Simulation summary

DFT-PBEsol gives CsRbSnCl6 in F-43m a static relative permittivity of 7.5.
DFT-PBE predicts that NaLi2CuTiSe4 in P-42m has a static relative permittivity of 6.9.
DFT-PBEsol gives gamma-CuI in F-43m (remark: doubtful) a static relative permittivity of 7.8. Measurements on it find a static permittivity of 6.5.
DFT-PBEsol gives Sc5InN6 in P-3m1 (remark: doubtful) a static relative permittivity of 52.5.